- gas-phase bond fission of MoH4 yielding MoH3 + H: PBE0-D3(BJ)//ωB97X-D3(BJ) (remark: not checked against measurements) BDE(0 K) 2.35 eV
- the gas-phase dissociation SiPh(OMe) → Si(OMe) + Ph: PBE0-D3(BJ)//ωB97X-D3(BJ) (remark: not checked against measurements) BDE(0 K) 3.58 eV
- InSb (space group F-43m, No. 216), Ge substituting for Sb at an intrinsic stacking fault (ISF) on (111), q = -1: r2SCAN (VASP) germanium Bader net charge at the nearest site to the fault plane -0.4 e, d_min(Ge–In) at the site closest to the fault plane 2.639 angstrom, off-center displacement of Ge at the site closest to the fault plane 0.00 angstrom, Q_Bader(Ge), far from the fault -0.4 e, shortest Ge–In bond length far from the fault 2.637 angstrom, off-site shift Δr(Ge) at a site remote from the fault 0.00 angstrom
- Si2N2O (space group Cmc21, No. 36), complex of interstitial H and B on the Si site, charge +1, spin 1/2, about C1 symmetry, nucleus: Si with 1 O at 1.61 Å and 3 N at 1.69 to 1.80 Å, 1.8 Å from the atom with the most spin: r2SCAN on HSE06 geometries Voronoi spin population of the atom -0.005 electrons
- H loss from cyclo[C(CHC)CH(O)CHCHCHCH]* to the surface, giving cyclo[C(CHC)CH(O)CCHCHCH]* + H*, on Ru(10-15): harmonic transition-state theory on RPBE//rev-vdW-DF2 log₁₀ of the forward rate constant kf (s⁻¹) at 200 °C -3.0, log₁₀ of the forward rate constant kf (s⁻¹) at 300 °C -0.2, log₁₀ of the forward rate constant kf (s⁻¹) at 400 °C 1.8, log10 of the reverse reaction rate per site in s⁻¹ at unit coverages and 300 °C 6.1
- amorphous indium gallium oxide with an atomic In:Ga ratio of 1:1, O atom (bonded to 2 In and 1 Ga; 2.93 Å from the defect) at an O vacancy holding one H (charge -1; as H on metal; the missing O was bonded to 1 In and 2 Ga; nearest metals Ga at 1.9 Å, Ga at 2.0 Å, In at 2.2 Å, In at 3.1 Å and Ga at 3.2 Å): LAK on r2SCAN geometries (remark: such values missed their lab check; a learned potential made the glass; it may ionize in a larger cell; metals trap two of the electrons, and in HSE06 such forms are almost never as stable as charge +1; the sign means little, as η is near 1) electric quadrupole coupling constant C_Q of the O-17 nucleus -5.43 MHz
- amorphous In-Ga-Zn oxide (In:Ga:Zn = 10:1:1), O atom (bonded to 4 In at 2.07 to 2.41 Å), defect-free, quenched sample 3: r2SCAN with semicore states (remark: such values missed their lab check; a learned potential made the glass) electric quadrupole coupling constant C_Q of the O-17 nucleus 3.70 MHz
- hydrogen at the Σ5 (310)[001] symmetric tilt grain boundary in fcc rhodium, preferred segregation site, areal solute density 1/0.91 nm⁻²: r²SCAN shortest H–Rh interatomic distance involving the solute 1.84 angstrom, Q_Bader(H solute) -0.12 e, H solute Voronoi volume 9.3 Å^3
- displacement of 2 H2O from aqueous [Ni(C6H4O2)(H2O)4] by C6H4O2²⁻ to form [Ni(C6H4O2)2(H2O)2]²⁻, ligand, in any protonation state: catecholate: ωB97M-V/SMD//B3LYP-D4 with no outer waters (remark: this method missed its lab check; the method's mean absolute error on like measurements is 8.1 log units; a structure keeps a stray imaginary mode) binding constant expressed as log10 K at 25 °C 15.9, standard Gibbs free energy of reaction at 25 °C -91.0 kJ/mol
- amorphous Ga-Zn oxide (Ga:Zn = 1:2), Ga atom (bonded to 4 O; 3.39 Å from the defect) at interstitial H (charge -1; as H on metal; nearest metals Zn at 1.6 Å, Zn at 1.8 Å, Zn at 2.8 Å, Zn at 3.2 Å and Ga at 3.3 Å): HSE06 on r2SCAN geometries (remark: such values missed their lab check; a learned potential made the glass; usually not the lowest form at this charge; includes a lasting rearrangement of the glass) ⁷¹Ga quadrupolar coupling constant C_Q 20.9 MHz
- P21/c monoclinic phase of HfO2 with Sn dopants occupying 18.8% of cation sites, cell and ions relaxed to zero stress, single Hf26Sn6O64 SQS cell: LDA (remark: not checked against measurements) pseudocubic lattice parameter, shortest axis 5.057 angstrom, bpc (apc ≤ bpc ≤ cpc) 5.124 angstrom, longest pseudocubic lattice parameter 5.241 angstrom
- the fcc Cu(111) / 4 atomic planes of W2N (fcc metal with ordered N in half of its octahedral holes)(001) / fcc Cu(111) junction, listed from the bottom up, matched at 10:3:10 surface cells, strained by up to 1.4%, each crystal's close-packed rows turned from the last one's by 14° then 14°, the two leads twinned: r²SCAN (remark: this method missed its lab check; an idealized interface) interface work of adhesion, W2N/top Cu 2.72 J/m²
- deposition of solid Ir from IrH(PF3)4 vapor and 1/2 equiv of HCOOH gas with release of 4 PF3, 1/2 HCHO and 1/2 H2O as gases: CCSD(T) with measured sublimation enthalpies reaction enthalpy at 298 K 2.70 eV
- SiO2(0001) (α-quartz) with a surface hydroxyl density of 9.7 nm⁻² in the form of geminal silanols, etch step (*O)2Si(OH)2 + COF2(g) → (*O)2SiF(OH) + COF(OH)(g) (COF2 replacing OH), 1.44 nm² supercell: r2SCAN+rVV10 r(Si-F) at the TS, bond formed 2.02 angstrom, r(O-C) at the TS, bond formed 1.48 angstrom, fluorine-carbon distance in the transition-state geometry, for the bond that breaks 1.64 angstrom, silicon-oxygen distance in the transition-state geometry, for the bond that breaks 1.75 angstrom, minimum possible magnitude of the TS imaginary frequency 233 cm^-1
- amorphous multicomponent oxide with In, Ga and Zn cations in a mole ratio of 1:1:4, O atom (bonded to 1 Ga and 3 Zn; 3.17 Å from the defect) at an O vacancy (charge 0; the missing O was bonded to 1 Ga and 2 Zn; nearest metals Ga at 1.5 Å, Zn at 1.7 Å, Zn at 1.7 Å, Zn at 3.4 Å and Zn at 3.4 Å): r²SCAN (remark: such values missed their lab check; a learned potential made the glass) electric quadrupole coupling constant C_Q of the O-17 nucleus 2.21 MHz, EFG tensor asymmetry 0.82
- diamond-cubic Ge, complex of interstitial O and interstitial O, at the measured lattice, charge 0, Cs symmetry, atom: the other of the defect's two O, with 2 Ge as neighbours: r²SCAN ωE (stiffest axis, all other atoms clamped) 747 cm^-1, Einstein wavenumber along the intermediate principal axis (all other atoms fixed) 465 cm^-1, lowest principal Einstein frequency of the atom with the rest of the lattice held fixed 155 cm^-1
- amorphous multicomponent oxide with In, Ga and Zn cations in a mole ratio of 4:1:1, In atom (bonded to 5 O; to 6 O without the defect; 2.44 Å from the defect) at an O vacancy (charge +2; the missing O was bonded to 3 In and 1 Zn; nearest metals In at 2.4 Å, In at 2.4 Å, In at 2.5 Å, Zn at 2.5 Å and Zn at 3.2 Å): r²SCAN (remark: such values missed their lab check, which had only other elements; a learned potential made the glass) C_Q (e²qQ/h) of ¹¹⁵In -103 MHz, EFG tensor asymmetry 0.61
- gaseous Co(CO)2(NO)(NH3), name: amminedicarbonyl(nitrosyl)cobalt: ωB97M-V without VV10//ωB97X-D3(BJ) (remark: not checked against measurements; spin-contaminated) mean electronic polarisability at zero frequency 13.3 Å^3
- clean Mo(110) surface, surface Mo atom (bonded to 10 Mo, and to F of the adsorbate; 0.1 Å above the adsorbate-free surface's top heavy atom; one of 3 alike) beside intact adsorbed SiF4, adsorbate coverage of 0.89 per nm²: r2SCAN+rVV10 (remark: at best metastable, as a reacted form is lower) minimum Mo–Mo bond length 2.68 angstrom, largest bonded Mo–Mo distance 3.24 angstrom, molybdenum–fluorine bond distance to the adsorbate 2.19 angstrom
- amorphous HfO2 with 6.7 OH per nm², reaction O-H* + Hf(OtBu)4 → O-Hf(OtBu)3* + tBuOH (Hf(OtBu)4 = tetrakis(tert-butoxo)hafnium) at a full inhibitor layer of bis(dimethylamino)dimethylsilane (bound by SiMe2(NMe2)2 + H* → SiC4H12N* + C2H7N; 1.7 per nm²), less one molecule per cell,, 1.19 nm² cell, gas at 10 Pa: transition-state theory on optB88-vdW//r2SCAN+rVV10 (remark: not checked against measurements; one patch of a glass that a learned potential made; with estimated vibrations) log10(k_−1/s⁻¹) for the reverse step at 250 °C 10.6, log10 of the reactive sticking probability at 250 °C 0.0
- B(OH)2–OB(OH)2 + H2O (aqueous B–O cleavage assisted by H3PO4, B2O3 cluster model), 3 extra explicit H2O, [etchant] = 1 M, associative pathway: ωB97M-V/SMD//B3LYP-D4 (remark: this method missed its lab check) E_elec(RC) rel. to isolated reactants -44.1 kJ/mol, electronic energy ΔE of the first TS (formation of the boron-oxygen bond) with the isolated reactants as zero -17.9 kJ/mol, electronic energy ΔE of the addition intermediate referenced to the free reactants -36.4 kJ/mol, relative electronic energy of TS2 (B–O scission with 2 H transfers, separated reactants = 0) -2.7 kJ/mol, electronic energy of the product complex relative to the isolated reactants -49.3 kJ/mol
- BaPd2P4 (space group I4/mmm, No. 139), r2SCAN lattice parameters and atomic positions: GGA-PBEsol ballistic conductance per unit area across the (001) plane 0.209 ×10¹⁵ S/m², ballistic conductance per unit area across the (100) plane 0.265 ×10¹⁵ S/m², ballistic conductance per unit area across the (110) plane 0.280 ×10¹⁵ S/m², ballistic conductance per unit area across the (101) plane 0.248 ×10¹⁵ S/m², ballistic conductance per unit area across the (111) plane 0.259 ×10¹⁵ S/m²
- ScI3 adsorbed on Al3Sc(111) exposing both Al and Sc atoms: detailed balance with unit sticking on r2SCAN+rVV10//rev-vdW-DF2 (remark: the same calculation in rev-vdW-DF2 missed its lab check on binding energies) desorption rate constant at 200 °C, log10(k/s⁻¹) -20.9, desorption rate constant at 300 °C, log10(k/s⁻¹) -14.2, desorption rate constant at 400 °C, log10(k/s⁻¹) -9.6
- the gas-phase reaction Ru(CO)4(PF3) → Ru(CO)4 + PF3: PBE0-D3(BJ) d_reactant(Ru-P), leaving ligand 2.235 angstrom, total Mayer-Wiberg bond order to the leaving ligand 0.62, reciprocal of the compliance constant of the bond that breaks 196 N/m, q_Bader(LG), reactant (LG = leaving group) 0.01 e, De (frozen fragment geometries) 179 kJ/mol
- clean TiN(100), reaction Ru(PhEt)(Et-chd) → Ru(PhEt)* + Et-chd* (Ru(PhEt)(Et-chd) = (1-ethyl-1,4-cyclohexadiene)(ethylbenzene)ruthenium) at a full inhibitor layer of ethanol (bound by EtOH → C2H5O* + ½ H2; 6.7 per nm²), less one molecule per cell,, 10 Pa gas pressure, 1.78 nm² cell: transition-state theory on r2SCAN+rVV10 (remark: not checked against measurements; from a constrained structure, not a true saddle; its electronic state is in doubt; the final products' energy is unknown; with estimated vibrations) log10(r_net / s⁻¹) per site at 150 °C, competing reactions neglected -54.2, log10(r_net / s⁻¹) per site at 250 °C, competing reactions neglected -44.1, log10(r_net / s⁻¹) per site at 350 °C, competing reactions neglected -37.2
- Ir(CH2CHCH2)3(a) + H(a) → Ir(CH2CHCH2)2(a) + CH3CHCH2(a) step at the silicon-terminated (011) plane of IrSi (indexed with b < a < c): harmonic transition-state theory on r2SCAN+rVV10//rev-vdW-DF2 (remark: the same calculation in rev-vdW-DF2 missed its lab check on barriers; DFT didn't follow the whole path) log10 of the forward rate coefficient in s⁻¹ per surface site at 200 °C, for unit coverages of the reactants 2.1, log10 of the forward rate coefficient in s⁻¹ per surface site at 300 °C, for unit coverages of the reactants 4.1, log10 of the forward rate coefficient in s⁻¹ per surface site at 400 °C, for unit coverages of the reactants 5.5, log10 of the reverse reaction rate per site in s⁻¹ at unit coverages and 300 °C -11.0
- wurtzite BeO (space group P63mc), Li on Be's site, charge -1, no free-carrier scattering, averaged over directions: HSE06 (partly with r2SCAN force constants) + T-matrix and Boltzmann transport (remark: the same calculation in r2SCAN missed its lab check on dopants that give free carriers; the defect's scattering is probably a little low) defect concentration for a 10% reduction in lattice thermal conductivity at 300 K 1.7e+19 cm^-3, defect concentration for a 50% reduction in lattice thermal conductivity at 300 K 2.3e+20 cm^-3
- aluminum silicate model compound Si(OH)3-OAl(OH)2(H2O) undergoing Si–O cleavage by HF in aqueous medium, 3 extra explicit H2O, [etchant] = 1 M, associative pathway: ωB97M-V/SMD//B3LYP-D4 (remark: this method missed its lab check; the change with temperature is unreliable; the metal has fewer neighbors than in many solids, so may react far more easily than its film; the metal may hold too few waters; forms with a further bridge, which can be much lower, were left out) Gibbs energy of activation at 80 °C taken as the largest increase from the reactants or any preceding minimum 61.2 kJ/mol, lg(k/s⁻¹) per bond from Eyring theory at 80 °C and c(etchant) = 1 mol/L 3.8
- amorphous Si42C10O64 cell representing H-free SiOC with 9 at.% C, reaction Si-O + H2O → Si-OH + H-O of one molecule with one Si-O bond, for one representative 1.61 Å Si–O bond, attacked Si coordinated by 4 O, leaving O by 2 Si, Si–O–Si angle 129°: rev-vdW-DF2 on r2SCAN+rVV10 geometries (remark: barely checked against measurements; the glass is a bond-switching model; probably about 0.2 eV too low, to judge by coupled cluster on molecules; the attacked bond doesn't fully break) E(TS) − E(free molecule) − E(empty glass) 1.35 eV, reaction barrier measured from the molecule's most stable state beside the bond 1.75 eV
- gaseous SeHBr, name: bromohydridoselenium: r2SCAN-D4//ωB97X-D3(BJ) (remark: not checked against measurements) vertical ionization potential 9.16 eV, adiabatic ionisation energy 9.12 eV, EA_vert 0.78 eV, adiabatic electron affinity EA_ad 1.99 eV, anion VDE 3.03 eV
- gaseous MoI4⁻, quartet, anion of: molybdenum tetraiodide: ωB97X-D3(BJ) ZPE correction 0.068 eV, harmonic frequency of the softest vibrational mode 24 cm^-1, maximum harmonic vibrational wavenumber 257 cm^-1
- red ZnP2: r2SCAN+rVV10//rev-vdW-DF2 (remark: not checked against measurements) formation free energy at 200 °C with harmonic phonons, referenced to solid Zn and black phosphorus -0.292 eV/atom, formation free energy at 300 °C with harmonic phonons, referenced to solid Zn and black phosphorus -0.288 eV/atom, formation free energy at 400 °C with harmonic phonons, referenced to solid Zn and black phosphorus -0.283 eV/atom